## Ba4SSe3 (R-3m), (11-20)-oriented surface, 6.9 Å thick
DFT-r2SCAN results
ionization potential: 3.65 eV

## Pb2SeTe (Pmmn), F_i^{×}, 32-atom cell, chemical potentials of the pure elements
vdW-DF3-opt1 results
remark: doubtful: it includes the strain energy of another functional's geometry
defect formation energy: -2.22 eV